- Al1 Ti1 (P4/mmm), L1₀, compressive loading along [110], remaining stress components relaxed to zero: DFT-r2SCAN (remark: past the first instability in r2SCAN) distance between the Ti-Ti neighbours that the load stretches most (at 26% compressive strain) 2.918 Å, distance between the Ti-Ti neighbours that the load stretches most (at 28% compressive strain) 2.937 Å, distance between the Ti-Ti neighbours that the load stretches most (at 30% compressive strain) 2.940 Å